Calculated properties

Compound, Symmetry, Functional, Result
Ba4GeO3, "Cmcm, orthorhombic", r²SCAN, mass density 5.79 g/cm3; decomposition energy ΔE_d (compound minus competing phases) 50 meV atom⁻¹; E_coh 4.77 eV per atom; electronic density of states at the Fermi level N(E_F) 0.16 per eV per atom
Mn3In3TiSbO12, "R3, rhombohedral", r2SCAN+U, average volume per atom 11.9 A^3/atom
Fe6Ga2BC, "R-3m, rhombohedral", r²SCAN, net magnetic moment μ 0.00 μB/atom
SnP3, R-3m, r2SCAN+rVV10, modulus of rigidity 31 GPa; elastic modulus 77 GPa
MoO3, Pnma, HSE06, net magnetic moment μ 0.00 μB/atom
CaAlCrO4, "P-1, triclinic", HSE06, calculated band gap E_g 5.29 eV
Sc2Fe3Al (11-22) surface, "P63/mmc, hexagonal", r²SCAN, vacuum work function 3.73 eV
Ga33O47, "Pm, monoclinic", r²SCAN, mass density 5.83 g/cm3; decomposition energy ΔE_d (compound minus competing phases) 29 meV atom⁻¹; E_coh 4.86 eV per atom; electronic density of states at the Fermi level N(E_F) 0.01 per eV per atom